First-principles data

Calculations on Si_Hf at the 180° domain wall on (010) in polar orthorhombic Hf₀.₅Zr₀.₅O₂ (space group Pca2_1) (with the tetragonal pattern reversed and the polar layers in register, which is locally Pbca, cations ordered in planes that alternate along c, at +1% biaxial strain across the polar axis, charge 0, defect at (0, 0, 0) of the non-polar parent's cell, one defect per 53 Å² of wall, wall moving with oxygen crossing the cation plane) with HSE06 on r2SCAN+rVV10 geometries (remark: not checked against measurements) yield a barrier to domain-wall motion in the defect-free reference, same wall area of 0.897 eV. Calculations on Gd_Zr at the 180° domain wall on (100) in polar orthorhombic ZrO₂ (space group Pca2_1) (with the tetragonal pattern kept and the polar layers in register, charge -1, defect at (0, 0, 0) of the non-polar parent's cell, one defect per 51 Å² of wall, wall moving with oxygen staying in its cation tetrahedron) with PBEsol on r2SCAN+rVV10 geometries (remark: not checked against measurements; depends on the cell's width) yield a barrier to domain-wall motion in the defect-free reference, same wall area of 0.198 eV.